Simulation summary

Crystal  Symmetry  Case  Functional  Calculated electronic band gap [eV]
ordered AlP$_{0.5}$As$_{0.5}$  P-4m2  -3% equibiaxial strain in (110), other strain components zero  PBEsol  1.10